Simulation summary

| Formula | Symmetry | System | Method | Remark | Result |
|---|---|---|---|---|---|
| Zr4SiC | Imma, No. 74 | -0.8% biaxial strain parallel to (001) | PBE | - | average DOS within approximately ±0.4 eV of the Fermi level 0.660 states/eV per atom |
| HfTi4Se10 | P-3m1, No. 164 | -2.4% biaxial strain parallel to (0001) | PBE+D3(BJ) | - | average DOS within approximately ±0.4 eV of the Fermi level 0.313 states/eV per atom; total energy per atom referenced to zero strain 11.08 meV atom⁻¹; average of the two in-plane principal stresses (tension taken as positive) -3.378 GPa |
| WMoGe2Si2 | Cm | -1% biaxial strain in the (010) plane | BLYP | - | average DOS within approximately ±0.4 eV of the Fermi level 0.194 states/eV per atom |
| VPt2Si3 | Pmc21 | - | PBEsol | - | average DOS within approximately ±0.4 eV of the Fermi level 0.352 states/eV per atom |
| arsenopyrite-type cobalt diantimonide | - | uniaxial [100] strain of -2.4% | LDA | - | average DOS within approximately ±0.4 eV of the Fermi level 0.268 states/eV per atom |
| MnFe2Ni3 | C2/m, No. 12 | under biaxial strain of -1.5% in the (100) plane, other dimensions fixed | PBEsol | - | average DOS within approximately ±0.4 eV of the Fermi level 1.099 states/eV per atom; spin polarization near the Fermi level 14.58 %; largest single-site spin moment (m_max) 2.278 μB; total energy per atom referenced to zero strain 6.746 meV atom⁻¹; average of the two in-plane principal stresses (tension taken as positive) -6.843 GPa |
| Cu5ZnO6 | P-3m1, No. 164 | - | PBE | - | average DOS within approximately ±0.4 eV of the Fermi level 0.685 states/eV per atom |
| MoSeTe | P21/m, No. 11 | +0.8% biaxial strain parallel to (001) | LDA | - | average DOS within approximately ±0.4 eV of the Fermi level 0.379 states/eV per atom |
| HfTaMoC3 | P-3m1 | -2.25% uniaxial strain along [11-20], other dimensions held | PBEsol | - | average DOS within approximately ±0.4 eV of the Fermi level 0.336 states/eV per atom; total energy per atom referenced to zero strain 11.39 meV atom⁻¹; uniaxial stress (+ tensile, − compressive) -13.99 GPa |
| Mn3PtN | R-3m, No. 166 | - | LDA | - | average DOS within approximately ±0.4 eV of the Fermi level 1.303 states/eV per atom; largest single-site spin moment (m_max) 1.420 μB |
| WMo2N3 | P63/mmc | - | PBEsol | - | average DOS within approximately ±0.4 eV of the Fermi level 0.453 states/eV per atom; ΔE vs. P-6m2 order -2.357 meV atom⁻¹ |
| In2Al4NSb5 | P3m1, No. 156 | at p = 3 GPa | LDA | - | average DOS within approximately ±0.4 eV of the Fermi level 0.143 states/eV per atom |
| dicobalt germanide (Co2Ge) | Pnma, No. 62 | uniaxial [100] strain of -1.5% | PBE | - | average DOS within approximately ±0.4 eV of the Fermi level 1.019 states/eV per atom; spin polarization near the Fermi level -28.00 %; largest single-site spin moment (m_max) 0.764 μB; total energy per atom referenced to zero strain 1.884 meV atom⁻¹; uniaxial stress (+ tensile, − compressive) -3.446 GPa |
| Fe6Co5Ni | Pmmm, No. 47 | uniaxial [010] strain of +1.6% | vdW-DF-cx | - | average DOS within approximately ±0.4 eV of the Fermi level 0.893 states/eV per atom; spin polarization near the Fermi level -64.26 %; largest single-site spin moment (m_max) 2.800 μB |
| Al3B5N8 | P3m1 | - | r²SCAN+D3(BJ)-ATM+SOC | - | average DOS within approximately ±0.4 eV of the Fermi level 0.155 states/eV per atom |
| Hf3W3C5 | Cm, No. 8 | +0.5% biaxial strain parallel to (001) | r²SCAN+SOC | - | average DOS within approximately ±0.4 eV of the Fermi level 0.351 states/eV per atom |
| Mg10TlAs | Amm2, No. 38 | cell parameters taken from Mg10AlAs | r²SCAN+rVV10 | - | average DOS within approximately ±0.4 eV of the Fermi level 0.356 states/eV per atom |
| RuCo2Ni2Si10 | R-3m, No. 166 | -1% biaxial strain parallel to (0001) | PBE | - | average DOS within approximately ±0.4 eV of the Fermi level 0.248 states/eV per atom |
| arsenic (As) | - | two-dimensional (2D) nanosheet | LDA | - | average DOS within approximately ±0.4 eV of the Fermi level 0.110 states/eV per atom; average two-dimensional elastic modulus E_2D 45.53 N/m |
| Nb4AlTe8 | F-43m, No. 216 | -1.5% biaxial strain parallel to (111) | r2SCAN | - | average DOS within approximately ±0.4 eV of the Fermi level 0.425 states/eV per atom |
| ZrNbRu2Si2 | Pm, No. 6 | - | TPSS | - | average DOS within approximately ±0.4 eV of the Fermi level 0.616 states/eV per atom |
| Mn2CoPdNi12 | I4/mmm, No. 139 | - | PBE | - | average DOS within approximately ±0.4 eV of the Fermi level 1.219 states/eV per atom; spin polarization near the Fermi level -39.04 %; largest single-site spin moment (m_max) 3.260 μB |
| BaSr2Ru3O9 | P4/mmm, No. 123 | under biaxial strain of +1% in the (100) plane, other dimensions fixed | PBEsol | doubtful | average DOS within approximately ±0.4 eV of the Fermi level 0.592 states/eV per atom; largest single-site spin moment (m_max) 1.278 μB; total energy per atom referenced to zero strain 3.026 meV atom⁻¹ |
| NiIrCo | P3m1, No. 156 | shear strain of +3% between the [0001] and [11-20] directions | PBEsol | doubtful | average DOS within approximately ±0.4 eV of the Fermi level 1.407 states/eV per atom; largest single-site spin moment (m_max) 1.606 μB; total energy per atom referenced to zero strain 4.089 meV atom⁻¹; shear stress component 3.638 GPa |
| skutterudite NiSb3 | - | - | r2SCAN | - | average DOS within approximately ±0.4 eV of the Fermi level 0.505 states/eV per atom |
| PtSnNb2Se8 | P3m1 | on the lattice of PtSnV2Se8 | PBE | - | average DOS within approximately ±0.4 eV of the Fermi level 0.388 states/eV per atom |
| Ga5AlN3Sb3 | Pm, No. 6 | - | PBE | - | average DOS within approximately ±0.4 eV of the Fermi level 0.134 states/eV per atom |
| ScSn2 | I41/amd | - | PBE | - | average DOS within approximately ±0.4 eV of the Fermi level 0.499 states/eV per atom |
| Ca3LaGe8 | P-4m2, No. 115 | - | PBE | - | average DOS within approximately ±0.4 eV of the Fermi level 0.344 states/eV per atom |
| HfSi5C4Ge2 | Pmm2 | +0.8% biaxial strain in the (100) plane | GFN1-xTB (tight binding) | - | average DOS within approximately ±0.4 eV of the Fermi level 0.134 states/eV per atom |
| layered lithium nickel oxide | R-3m, No. 166 | - | PBE | - | average DOS within approximately ±0.4 eV of the Fermi level 0.521 states/eV per atom; spin polarization near the Fermi level 96.37 %; largest single-site spin moment (m_max) 0.771 μB |
| Pt4S2Se3Te3 | P3m1 | - | LDA | - | average DOS within approximately ±0.4 eV of the Fermi level 0.335 states/eV per atom |